DFT results

Crystal & Space group & System & Functional & Result & observed \\
\hline
monoclinic ScAlO3 & C2/m & - & DFT (LDA) & D_calc 3.945 g/cm^3; nearest-neighbor distance averaged over all atoms 1.898 Å; lattice parameter a 10.86 Å; b 2.964 Å; cell length c 6.497 Å; conventional unit-cell parameter β 105.0 degrees & ScAlO3 (perovskite, Pnma): density 4.28 g/cm³ \\
MoReSe4 & - & two-dimensional (2D) nanosheet, +1.5% uniaxial strain along the shortest lattice vector & DFT (PBE) & DOS within ~0.2 eV of EF 0.534 states/eV per atom; E_strained − E_unstrained 1.643 meV/atom; uniaxial stress (tension positive) 1.128 N/m & - \\
Gd2Pd9Ge3 & C2/c & - & PBE+U & net magnetic moment μ 1.03 μB/atom & - \\
rhombohedral HfZr3N4 & R-3m & - & DFT (PBEsol) & formation energy from the elements -1.98 eV/atom & - \\
trigonal MoVTe2Se2 & P3m1 & under biaxial strain of +1% in the (0001) plane & rev-vdW-DF2 & strain along the (0001) plane normal -0.597 % & - \\
trigonal Mg2CdZn3O6 & P3m1 & under biaxial strain of +1% in the (0001) plane & DFT (PBE) & direction-averaged hole mass mh (harmonic mean) 0.776 m_0; E_strained − E_unstrained 1.286 meV/atom; mean in-plane stress σ∥ (positive = tensile) 1.689 GPa & - \\
tetragonal Ba2ZrPbO6 & P4/mmm & +1% [110] uniaxial strain & DFT (PBEsol) & mean ε_trans -0.259 % & - \\
monoclinic AuAlS3 & Cc & - & PET-MAD-S 1.6 (machine-learned potential) & formation energy from the elements -0.53 eV/atom & - \\